Germanium on the nitrogen site in AlN (charge +2, spin 3/2, about C3v symmetry, nucleus: Al with 3 N at 1.84 Å and 1 Ge at 2.40 Å, 2.4 Å from the atom with the most spin, mean of 3 alike) was studied in HSE06 hybrid DFT (remark: the isotropic part lacks core polarization), where its isotropic hyperfine parameter a for ²⁷Al equals 14.2 MHz and its ²⁷Al anisotropic hyperfine constant b (A∥ = a + 2b) equals 6.74 MHz.